{"formula": "alpha-cristobalite SiO2 (101) surface, single silanol coverage 4.9 /nm²", "case": "reaction O-Hf(NEtMe)3* + glycol → O-Hf(NEtMe)2(OCH2CH2OH)* + HNEtMe (co-reactant's ligand exchange; following O-H* + Hf(NEtMe)4 → O-Hf(NEtMe)3* + HNEtMe; the grafted Hf is bonded to one O and one OH of the surface), in-plane supercell area 1.63 nm²", "xc": "RPBE//r²SCAN+rVV10", "remark": "r2SCAN+rVV10 missed its lab check on barriers", "activation barrier (from the adsorbed state) [eV]": 0.41, "transition-state energy (relative to the separated reactants) [eV]": 0.45, "reverse barrier (from the adsorbed products) [eV]": 1.53, "overall barrier (largest rise from any state to a later one, desorption included) [eV]": 0.45}
{"formula": "Si(110) surface with its remaining dangling bonds terminated by H", "case": "reaction BH3(g) → BH2* + H* (dissociative adsorption) at two bonded surface atoms (bare Ge and bare Ge), in-plane supercell area 1.25 nm²", "xc": "HSE06-D3(BJ)//r²SCAN+rVV10", "remark": "r2SCAN+rVV10 missed its lab check on barriers", "activation barrier (from the adsorbed state) [eV]": 0.07, "transition-state energy (relative to the separated reactants) [eV]": -1.22, "reverse barrier [eV]": 0.32}